| compound | case | theory | remark | result |
|---|---|---|---|---|
| hydroxylated m-HfO$_{2}$($\bar{1}$11) (2.3 terminal OH/nm², 2.3 bridging OH/nm²) | reaction O-H* + MoCl5 → O-MoCl4* + HCl at a full inhibitor layer of (dimethylamino)trimethylsilane (bound by SiMe3(NMe2) + H* → SiC3H9* + C2H7N; 3.1 per nm²), less one molecule per cell,, 1.31 nm² cell | r²SCAN+rVV10 | not checked against measurements; from a constrained structure, not a true saddle; the reference layer relaxed to a lower form | E$_{TS}$ relative to the separated reactants -0.93 eV; activation energy E$_{a}$ referenced to the adsorbed state 0.48 eV; TS energy on the inhibited surface relative to that on the uninhibited surface, each at its best site 1.11 eV |
| OH-terminated α-cristobalite SiO$_{2}$(101) (single silanols, 4.9 OH/nm²) | reaction O-H* + Hf(NEtMe)4 → O-Hf(NEtMe)3* + HNEtMe (Hf(NEtMe)4 = tetrakis(ethylmethylamido)hafnium), 1.63 nm² cell, gas at 10 Pa | transition-state theory on ωB97M-V//r²SCAN+rVV10 | r2SCAN+rVV10 missed its lab check on sticking probabilities; an upper limit; no saddle was found | lg(r$_{net}$ / s⁻¹) per site, competing pathways excluded, T = 150 °C 4.1; lg(r$_{net}$ / s⁻¹) per site, competing pathways excluded, T = 250 °C 4.1; lg(r$_{net}$ / s⁻¹) per site, competing pathways excluded, T = 350 °C 4.0; lg(r$_{net}$ / s⁻¹) per site, competing pathways excluded, T = 450 °C 4.0 |
| clean (110) surface of tungsten | tricarbonyl(cycloheptatriene)molybdenum adsorbed on a full inhibitor layer of aniline (bound by aniline → C6H6N* + ½ H2; 2.7 per nm²), 1.48 nm² cell | r²SCAN+rVV10 | - | closest O···H contact, O of the molecule to H of an inhibitor 2.45 angstrom; elevation of the precursor's Mo above the highest non-hydrogen atom of the undisturbed layer 1.5 angstrom; net molecular charge in the adsorbed state (Bader partitioning) -0.09 e |
| pristine (100) surface of TiN | reaction Ru(acac)2(CO)2 → C12H13O6Ru* + H* (by C-H scission, with the H going to the surface's N; Ru(acac)2(CO)2 = bis(acetylacetonato)dicarbonylruthenium) at a full inhibitor layer of butanethiol (bound by BuSH → C4H9S* + ½ H2; 5.6 per nm²), 1.78 nm² cell | rev-vdW-DF2//r²SCAN+rVV10 | not checked against measurements; from a constrained structure, not a true saddle; the inhibitors move aside, over an unknown barrier; the reference layer relaxed to a lower form | E$_{TS}$ relative to the separated reactants 5.21 eV; activation energy E$_{a}$ referenced to the adsorbed state 5.61 eV; TS energy on the inhibited surface relative to that on the uninhibited surface, each at its best site 6.74 eV |